Computed values

formula & space group & theory & result \\
\hline
hexagonal ScCuGe & No. 186 & r²SCAN & bare intraband plasma frequency ħω_p 1.81 eV; smallest principal Drude plasma energy ħω_p 1.23 eV; lowest volume plasmon energy E_p 15.74 eV; opaque-surface solar absorptance α_sol 49 %; visible light transmittance of a 10 nm film 16 %; width of the photon-energy range with hyperbolic dispersion 0.00 eV \\
hexagonal Sc2Ni3Zn & No. 194 & r²SCAN & bare intraband plasma frequency ħω_p 3.88 eV; smallest principal Drude plasma energy ħω_p 3.19 eV; lowest volume plasmon energy E_p 13.51 eV; −Re(ε)/Im(ε) at a wavelength of 633 nm 0.52; opaque-surface solar absorptance α_sol 36 %; visible light transmittance of a 10 nm film 22 % \\